Computed values

We ran HSE06 on an interstitial Cl atom in zinc-blende indium monoantimonide and found that its r$_{min}$(Cl–In), charge state q = +1 is 2.51 Å.